(10-10)-oriented InAg surface (space group P6/mmm), 13.1 Å film
functional: HSE06
WF: 4.05 eV

Sc2CF2, neutral missing scandium atom in a sheet, 35-atom cell
functional: HSE06
remark: doubtful
WF: 5.84 eV

(010)-oriented ZnPtSr surface (space group Pnma), 8.9 Å film
functional: OFR2
WF: 3.08 eV

SrLa4Ag5 (space group P4/mmm), (110) surface, 5.3 Å film
functional: AM05
remark: doubtful: the cells may differ in a second way, such as a distortion that only some of them made, so their differences needn't come from the stated change
WF: 1.92 eV

Mg3RuRh2Sn3 (space group P-62m), (10-10) surface, 19.5 Å film
functional: r²SCAN
WF: 4.24 eV

Ti2Se (space group C2/m), (100) surface, 13.7 Å film
functional: LDA
WF: 4.30 eV

(001)-oriented Ni4Nb surface (space group Imma), 6.1 Å film
functional: r²SCAN
WF: 4.75 eV

calcium triphosphide (CaP3) (space group C2/m), (100) face, 7.9 Å film
functional: PBEsol
WF: 4.13 eV

(110)-oriented InAu2Ho surface (space group Fm-3m), 9.8 Å film
functional: PBEsol
WF: 3.75 eV

VRh3 (space group P63/mmc), (0001) surface, 12.8 Å film
functional: HSE12
WF: 5.18 eV

ytterbium hexaboride (YbB6) (space group Pm-3m), (110) face, 14.5 Å film
functional: N12-SX
WF: 4.97 eV
measured: YbB6 (Pm-3m): work function 3.13 eV (thermionic emission)

(110)-oriented MgSr8Ba2 surface (space group C2/m), 12.1 Å film
functional: HSE06
WF: 2.42 eV

Ti2NiAs (space group P21/m), (001) surface, 13.1 Å film
functional: LDA
WF: 3.69 eV

Pt2Fe2V, slab model of the (001) surface, about 8 Å thick ({110} on the underlying tetragonal axes)
functional: mBEEF
remark: doubtful
WF: 4.82 eV

(010)-oriented CoBa2N2 surface (space group C2/m), 8.4 Å film
functional: PBEsol
WF: 2.59 eV

CeTeCl, slab model of the (001) surface, about 8 Å thick, with S for the outermost Te
functional: r²SCAN
WF: 5.18 eV

(110)-oriented CuNiYMg surface (space group F-43m), 6.9 Å film
functional: HISS+SOC
WF: 3.24 eV

(11-20)-oriented Al3AgTi2 surface (space group P3m1), 8.7 Å film
functional: r²SCAN
WF: 3.77 eV

(110)-oriented Sn2Au2CuAg surface (space group Cmme), 5.3 Å film
functional: vdW-DF-C09
WF: 4.58 eV

(110)-oriented AlSc4Mg3 surface (space group P4/mmm), 9.9 Å film
functional: PBEsol
WF: 3.90 eV

Y2Au2Bi (space group P4/mbm), (100) surface, 7.9 Å film
functional: HSE12
WF: 3.75 eV

(10-10)-oriented delta-Al3Pd2 surface, 7.3 Å film
functional: HSE06
WF: 4.54 eV

(110)-oriented AlAg2Mn2S6 surface (space group C2/m), 9.7 Å film
functional: LDA
WF: 5.71 eV

CoNi2Sn4 (space group C2/m), (110) surface, 7.6 Å film
functional: HSE06
WF: 4.52 eV